compound & symmetry & case & method & remark & result \\
\hline
wurtzite GaN & P63mc & Ca on Ga's site next to In on Ga's site, charge +1, spin 1, about Cs symmetry, nucleus: Ga with 4 N at 1.93 to 1.95 Å, 4.67 Å from the atom with the most spin, mean of 2 alike & r2SCAN on HSE06 geometries & the sign means little, as η is near 1 & CQ(⁶⁹Ga) 3.66 MHz \\
reaction of HF and H3O⁺ with Ge(GeH3)2(OH)-GeH3 in water breaking the Ge-Ge bond (cluster model of Ge) & - & 3 additional explicit water molecules, 1 M preassociated etchant, associative pathway & LC-ωPBE-D3(BJ)/SMD//B3LYP-D4 & this method missed its lab check; a structure keeps a stray imaginary mode & Gibbs free energy of the first transition state (Ge-F bond formation and H transfer) relative to the separated reactants at 25 °C 19.2 kJ mol⁻¹ \\
the reaction Ru(MeCp)2* → Ru(MeCp)* + (MeCp)* on Ru(0001) precovered with 1.3 (MeCp) per nm² & - & 1.59 nm² cell & rev-vdW-DF2 & this method missed its lab check on clean surfaces' barriers; the clean surface was searched harder than the layer; DFT didn't follow the whole path; the clean surface's value is doubtful & transition-state destabilisation relative to the clean surface, both energies referenced to the gas (positive = less stable) 0.54 eV \\
2H-stacked MoS2 (P63/mmc) in which osmium substitutes for 4.17% of the molybdenum atoms (impurity density 7.7×10²⁰ cm⁻³) & - & no SOC, bulk layered, periodic neutral dopants at the undoped r2SCAN+rVV10 lattice constants, mm2 site & r2SCAN on r2SCAN+rVV10 geometries & not checked against measurements & doping shift of the fourth-lowest component of the split conduction band edge 0.272 eV; share of the conduction band edge spectral weight carried by its fourth-lowest sublevel 8 % \\